Simulation summary

| formula | method | theoretical band gap [eV] |
|---|---|---|
| 9R-barium metasilicate | HSE06 | 5.42 |